Calculated properties

PdNa2Cl6 [R-3, rhombohedral] by rev-vdW-DF2 => second-order elastic constant C33 20.09 GPa, second-order elastic constant C44 9.08 GPa, ν (Hill average) 0.279
Pt2Co9Fe [P3m1, trigonal] by PET-OMat-S (machine-learned potential) => lowest optical-branch frequency at the BZ center (negative for an imaginary mode) 30.23 1/cm
RuMnSe2 [P-4m2, tetragonal] by rev-vdW-DF2+SOC => net magnetization 0.52 μB per atom
Al3Ag5 [P3m1, trigonal] by PET-OMat-S (machine-learned potential) => GH 21.92 GPa, Hill Young's modulus EH 60.46 GPa, second-order elastic constant C11 107.9 GPa, second-order elastic constant C12 72.59 GPa, second-order elastic constant C13 61.26 GPa, second-order elastic constant C33 150.3 GPa